DFT results

NiAc2O4 (I4/mmm) by r2SCAN+U -> density 9.38 g/cm³, energy above competing phases -21 meV/atom
Hf4CoZn3 (Im-3m) by DFT-r2SCAN -> density 11.63 g/cm³, energy above competing phases 38 meV/atom, cohesive energy 4.57 eV/atom, states at Fermi level 0.59 per eV per atom